Simulation summary

amorphous InGaZnO4 generated with a cooling rate of 270 K/ps, In atom (with a share of the trapped electrons; neighbours O at 2.07, 2.09 and 2.26 Å; nearest metal Ga at 2.63 Å; 3.97 Å from the defect) at interstitial H (charge -1; as a hydroxyl; nearest metals Ga at 2.2 Å, Ga at 2.3 Å, Ga at 2.6 Å, Zn at 2.7 Å and Ga at 2.8 Å) by HSE06 ΔSCF on r2SCAN geometries (remark: not checked against measurements; a learned potential made the glass; metals trap two of the electrons, and in HSE06 such forms are almost never as stable as charge +1; includes a lasting rearrangement of the glass; without the cell's charged background, about 0.2 eV higher per unit of positive charge) => EB(In 3d) − ⟨EB(In 3d, defect-free film)⟩ 0.02 eV
a-In–Ga–Zn–O with cation ratio In:Ga:Zn = 10:1:1, In atom (with a share of the trapped electrons; neighbours O at 2.10, 2.12, 2.15 and 2.28 Å; nearest metal In at 2.87 Å; 1.85 Å from the defect) at an O vacancy (charge 0; the missing O was bonded to 3 In; nearest metals In at 1.5 Å, In at 1.9 Å, In at 2.6 Å, In at 3.0 Å and In at 3.5 Å) by HSE06 ΔSCF on r2SCAN geometries (remark: not checked against measurements; a learned potential made the glass) => EB(In 3d) − ⟨EB(In 3d, defect-free film)⟩ -0.10 eV